Calculated properties

GeSiO4 (C222_1), neutral Ge(Si) center, supercell of 24 atoms
functional: DFT (PBE)
mean outward shift of the defect site's first shell of neighbours: 0.127 Å
largest shift of a host atom: 0.146 Å

GeSb2Se4 (R3m), neutral Vac(Se) center (site 2 of 4), supercell of 28 atoms
functional: rVV10
mean outward shift of the defect site's first shell of neighbours: -0.091 Å
largest shift of a host atom: 0.141 Å

GaAl4P5 (I-4), neutral P vacancy (next to 4 Al), 30-atom cell
functional: DFT (PBE)
mean outward shift of the defect site's first shell of neighbours: -0.219 Å
largest shift of a host atom: 0.272 Å

CaGaGeH (P3m1), neutral Vac(H) center, supercell of 36 atoms
functional: r2SCAN meta-GGA
mean outward shift of the defect site's first shell of neighbours: -0.144 Å
largest shift of a host atom: 0.144 Å

Ba3TiO5 (I4/mcm), neutral O vacancy (6-fold site), 36-atom cell
functional: DFT-LDA
mean outward shift of the defect site's first shell of neighbours: 0.082 Å
largest shift of a host atom: 0.228 Å

HfZrC2 (P4/mmm), neutral Vac(Hf) center, supercell of 32 atoms
functional: DFT (PBE)
mean outward shift of the defect site's first shell of neighbours: 0.111 Å
largest shift of a host atom: 0.116 Å

Ga2TeSe (P-6m2), neutral Ga(Te) center, supercell of 32 atoms
functional: PBE+D3(BJ)
mean outward shift of the defect site's first shell of neighbours: 0.059 Å
largest shift of a host atom: 0.100 Å

TiNbAlC (P-3m1), neutral Nb(Ti) center, supercell of 32 atoms
functional: DFT-LDA
mean outward shift of the defect site's first shell of neighbours: 0.015 Å
largest shift of a host atom: 0.027 Å

LaPd5 (P6/mmm), neutral Pd vacancy (6-fold site), 36-atom cell
functional: DFT (PBEsol)
mean outward shift of the defect site's first shell of neighbours: -0.074 Å
largest shift of a host atom: 0.170 Å

MoVS3Te (P3m1), neutral Te(S) center (site 3 of 3), supercell of 24 atoms
functional: PBE+D3(BJ)
mean outward shift of the defect site's first shell of neighbours: 0.110 Å
largest shift of a host atom: 0.111 Å

W2Mo2Se5Te3 (P3m1), neutral Vac(Se) center (site 4 of 5), supercell of 36 atoms
functional: rev-vdW-DF2
mean outward shift of the defect site's first shell of neighbours: -0.058 Å
largest shift of a host atom: 0.062 Å

rock salt ScSb, neutral Vac(Sb) center, supercell of 32 atoms
functional: DFT (PBE)
mean outward shift of the defect site's first shell of neighbours: 0.046 Å
largest shift of a host atom: 0.046 Å